DFT results

clean W(110) surface, reaction Hf(OtBu)4 → Hf(OtBu)3* + OtBu* (Hf(OtBu)4 = tetrakis(tert-butoxo)hafnium) at a full inhibitor layer of butylphosphonic acid (bound by BuPO3H2 → PC4H10O3* + ½ H2; 5.4 per nm²), less one molecule per cell,, 1.48 nm² supercell, gas pressure 10 Pa
functional: transition-state theory on optB88-vdW//r2SCAN+rVV10
remark: not checked against measurements; a surface atom is drawn up, over an unknown barrier; from a constrained structure, not a true saddle; the inhibitors move aside, over an unknown barrier; the reference layer relaxed to a lower form; with estimated vibrations
log10 k_fwd (k_fwd in s⁻¹, adsorbed reactant) at 250 °C: -89.9

hydroxylated m-ZrO2(-111) with 4.5 × 10¹⁴ bridging OH/cm², reaction O-H* + Hf(NMe2)4 → O-Hf(NMe2)3* + HNMe2 (Hf(NMe2)4 = tetrakis(dimethylamido)hafnium) at a full inhibitor layer of butanethiol (bound by BuSH + OH* → C4H9S* + H2O; 3.0 per nm²), 1.33 nm² supercell, gas pressure 10 Pa
functional: transition-state theory on HSE06-D3(BJ)//r2SCAN+rVV10
remark: not checked against measurements; with estimated vibrations
log10 k_fwd (k_fwd in s⁻¹, adsorbed reactant) at 250 °C: -5.7

amorphous TiO2 with 4.1 OH per nm², carrying the product of O-H* + Ru(tmm)(CO)3 → O-Ru(CO)3(tmm·H)*, reaction Ru(CO)3(tmm·H)* + H2 → Ru(CO)2(tmm·H)(H2)* + CO, 1.46 nm² cell, gas at 10 Pa
functional: transition-state theory on HSE06-D3(BJ)//r2SCAN+rVV10
remark: not checked against measurements; a lower path may exist; one patch of a glass that a learned potential made; with estimated vibrations
log10 k_fwd (k_fwd in s⁻¹, adsorbed reactant) at 250 °C: -1.6

clean Cu(111) surface, reaction [C3H6Cl2Si]H* + RuO4 → [C3H6Cl2Si]ORuO2(OH)* at a full inhibitor layer of trichloro(propyl)silane (bound by Si(nPr)Cl3 → SiC3H7Cl2* + Cl*; 2.0 per nm²), 1.48 nm² supercell, gas pressure 10 Pa
functional: transition-state theory on optB88-vdW//r2SCAN+rVV10
remark: not checked against measurements; an unconfirmed saddle; with estimated vibrations
log10 k_fwd (k_fwd in s⁻¹, adsorbed reactant) at 250 °C: 1.0

amorphous Al2O3 with 7.2 OH per nm², reaction Mo(cht)(CO)3 → Mo(cht)(CO)2* + CO (Mo(cht)(CO)3 = tricarbonyl(cycloheptatriene)molybdenum) at a full inhibitor layer of ethanol (bound by EtOH + OH* → C2H5O* + H2O; 5.4 per nm²), 1.11 nm² cell, gas at 10 Pa
functional: transition-state theory on rev-vdW-DF2//r2SCAN+rVV10
remark: not checked against measurements; from a constrained structure, not a true saddle; one patch of a glass that a learned potential made; the slab has a lower form; with estimated vibrations
log10 k_fwd (k_fwd in s⁻¹, adsorbed reactant) at 250 °C: -41.9

OH/NH-covered β-Si3N4(0001), with 6.0 OH nm⁻² and 6.0 NH nm⁻², reaction O-[C3H9Si]* + Ru(EtCp)2 → O-Ru(EtCp)* + [C3H9Si]EtCp (Ru(EtCp)2 = bis(ethylcyclopentadienyl)ruthenium) at a full inhibitor layer of (dimethylamino)trimethylsilane (bound by SiMe3(NMe2) + H* → SiC3H9* + C2H7N; 2.0 per nm²), less one molecule per cell,, 1.50 nm² supercell, gas pressure 10 Pa
functional: transition-state theory on rev-vdW-DF2//r2SCAN+rVV10
remark: not checked against measurements; from a constrained structure, not a true saddle; the slab has a lower form; with estimated vibrations
log10 k_fwd (k_fwd in s⁻¹, adsorbed reactant) at 250 °C: -41.6

clean Ru(0001) surface, reaction [C3H7O]* + Hf(NMe2)4 → NMe2* + [C3H7O]Hf(NMe2)3 (Hf(NMe2)4 = tetrakis(dimethylamido)hafnium) at a full inhibitor layer of isopropanol (bound by iPrOH → C3H7O* + ½ H2; 3.8 per nm²), less one molecule per cell,, 1.57 nm² supercell, gas pressure 10 Pa
functional: transition-state theory on optB88-vdW//r2SCAN+rVV10
remark: not checked against measurements; from a constrained structure, not a true saddle; the top may be a constrained point on the way into the layer; with estimated vibrations
log10 k_fwd (k_fwd in s⁻¹, adsorbed reactant) at 250 °C: 10.3

a-SiO2 (4.1 OH/nm²), reaction O-H* + Hf(MeCp)2Me(OMe) → O-Hf(MeCp)2Me* + MeOH (Hf(MeCp)2Me(OMe) = methoxo(methyl)bis(methylcyclopentadienyl)hafnium) at a full inhibitor layer of butylphosphonic acid (bound by BuPO3H2 + OH* → PC4H10O3* + H2O; 3.4 per nm²), 1.45 nm² supercell, gas pressure 10 Pa
functional: transition-state theory on optB88-vdW//r2SCAN+rVV10
remark: not checked against measurements; a higher saddle may lie on the way; a spectator ligand has slipped on or left its metal; an unconfirmed saddle; one patch of a glass that a learned potential made; the slab has a lower form; with estimated vibrations
log10 k_fwd (k_fwd in s⁻¹, adsorbed reactant) at 250 °C: -21.4

bare (010) surface plane of NiSi (Pnma indexing, shortest cell edge along b), reaction [C5H14NSi]* + HfCl4 → Cl* + [C5H14NSi]HfCl3* at a full inhibitor layer of (dimethylamino)trimethylsilane (bound by SiMe3(NMe2) → SiC5H14N* + ½ H2; 0.9 per nm²), 1.13 nm² supercell, gas pressure 10 Pa
functional: transition-state theory on optB88-vdW//r2SCAN+rVV10
remark: not checked against measurements; the slab has a lower form; with estimated vibrations
log10 k_fwd (k_fwd in s⁻¹, adsorbed reactant) at 250 °C: -8.6

amorphous WO3 with an OH density of 4.1 nm⁻², as a model of native W oxide, reaction Mo(C6H6)2 → C12H11Mo* + H* (by C-H scission), 1.46 nm² supercell, gas pressure 10 Pa
functional: transition-state theory on HSE06-D3(BJ)//r2SCAN+rVV10
remark: r2SCAN+rVV10 missed its lab check on sticking probabilities; a higher saddle may lie on the way; a lower path may exist; an electron probably moves on adsorption; its electronic state is in doubt; may be too low, as electrons probably enter the slab's coarsely sampled conduction band; one patch of a glass that a learned potential made; the adsorbed molecule is an ion; the path was followed in a higher electronic state; with estimated vibrations
log10 k_fwd (k_fwd in s⁻¹, adsorbed reactant) at 250 °C: -4.0

bare TiN(100), reaction Ru(dmbd)(CO)3 → Ru(CO)3* + dmbd* (Ru(dmbd)(CO)3 = tricarbonyl(2,3-dimethylbutadiene)ruthenium) at a full inhibitor layer of butylphosphonic acid (bound by BuPO3H2 → PC4H10O3* + ½ H2; 5.6 per nm²), 1.78 nm² cell, gas at 10 Pa
functional: transition-state theory on optB88-vdW//r2SCAN+rVV10
remark: not checked against measurements; a structure isn't fully relaxed; a surface atom is drawn up, over an unknown barrier; from a constrained structure, not a true saddle; its electronic state is in doubt; the inhibitors move aside, over an unknown barrier; with estimated vibrations
log10 k_fwd (k_fwd in s⁻¹, adsorbed reactant) at 250 °C: -81.0

p(2×2) asymmetric-dimer structure of clean Si(100), reaction PH2(tBu) → PH2* + tBu* (PH2(tBu) = (tert-butyl)phosphine), 1.18 nm² supercell, gas pressure 10 Pa
functional: transition-state theory on optB88-vdW//r2SCAN+rVV10
remark: r2SCAN+rVV10 missed its lab check on sticking probabilities; a higher saddle may lie on the way; a lower path may exist; with estimated vibrations
log10 k_fwd (k_fwd in s⁻¹, adsorbed reactant) at 250 °C: -0.7